Calculated properties

| formula | space group | method | magnetization M [μB/atom] |
|---|---|---|---|
| Al2NiY | Cmcm | r2SCAN+rVV10 | 0.00 |
| In2Mg3B2 | P-6m2 | r2SCAN | 0.00 |
| Sr3Ag2O4Cl2 | I4/mmm | optB86b-vdW | 0.00 |
| LiBe2BO3F2 | Ccc2 | r2SCAN | 0.00 |
| KWO2N | Pmc21 | r2SCAN+rVV10 | 0.00 |
| InCdRh2 | P4/mmm | r2SCAN | 0.00 |
| OsThTe3 | Cmcm | r2SCAN | 0.00 |
| SnCsF5 | C2/m | r2SCAN | 0.00 |
| Y2GeSbS2 | P-4m2 | PBEsol | 0.00 |
| NbTa2 | Cmme | PBE | 0.00 |
| scandium oxyhydroxide | Cmc2_1 | r2SCAN+D4 | 0.00 |
| Ga3Pd4Si | R3 | r2SCAN+rVV10 | 0.00 |